Simulation summary

At the r2SCAN level, B substituting for Si near the interface of HfO<sub>2</sub>/SiO<sub>2</sub> on Si<sub>0.75</sub>Ge<sub>0.25</sub>(001) pseudomorphically strained to Si (depth 0.0 Å in Si<sub>0.75</sub>Ge<sub>0.25</sub> from interface 1, upper Si<sub>0.75</sub>Ge<sub>0.25</sub>(001)/SiO<sub>2</sub> interface) (remark: one site in one model; shallow levels aren't counted) shows a stable charge with the Fermi level at the VBM of Si0.75Ge0.25 of 0.00 e and a stable charge with the Fermi level at the CBM of Si0.75Ge0.25 of -1 e. According to HSE06, Cu on Si's site near the interface of pseudomorphic Si0.75Ge0.25 on Si(001) (depth 2.0 Å in Si (interface 1), site coordinated by 4 Si) (remark: one site in one model; shallow levels aren't counted) has a stable charge with the Fermi level at the VBM of Si0.75Ge0.25 of 0.00 e and a stable charge with the Fermi level at the CBM of Si0.75Ge0.25 of -2 e. At the HSE06 level, an O vacancy with added H near the interface of SiO2 on Si0.75Ge0.25(001) strained to Si (5.6 Å into the amorphous SiO2 from interface 1) (remark: one site in one model; shallow levels aren't counted) shows a stable charge with the Fermi level at the VBM of Si0.75Ge0.25 of 1 e and a stable charge with the Fermi level at the CBM of Si0.75Ge0.25 of 0.00 e.